Computed values

crystal	symmetry	case	functional	remark	E_vac − EF [eV]
Rb2Pd3S4	Fddd	(010) surface, 8.0 Å film	r2SCAN+rVV10	-	4.53
Sc3RhNi2Sn3 (10-10) surface	P-62m	slab thickness = 18.8 Å	r2SCAN+rVV10	-	3.87
MoCu (110) surface	P4/mmm	slab thickness = 9.0 Å	r²SCAN	-	4.28
CoPt4 (110) surface	I4/m	slab thickness = 12.9 Å	GGA-PBEsol	-	5.34
In2Se (100) surface	C2/m	slab thickness = 9.1 Å	GGA-PBEsol	-	3.96
Mg2La3Au3Sn	Amm2	(010) surface, 6.5 Å film	BEEF-vdW	-	3.16
Nb2CSe2	-	N_C center in a sheet, 1/9 substitution	HISS	doubtful: the cells may differ in a second way, such as a distortion that only some of them made, so their differences needn't come from the stated change	5.16
Ti2Mo (001) surface	I4/mmm	slab thickness = 18.9 Å	r²SCAN	-	3.42
Ti3TaMn2	-	(101) surface slab, ~11 Å thick, indexed on the ordered crystal's axes, outermost Mn replaced by Cr	r²SCAN	-	3.67
AgCu5	Amm2	(010) surface, 3.9 Å film	r2SCAN+D3(BJ)	-	4.41
SrPdCuAsSb (100) surface	P4/nmm	slab thickness = 6.8 Å	vdW-DF3-opt1	-	4.10
LiLuNiGe	F-43m	(110) surface, 6.5 Å film	r²SCAN	-	2.77